Calculated properties

## CsPbBr3 in No. 140
r²SCAN-L results
ΔE (vs. Pnma phase): 12.89 meV/atom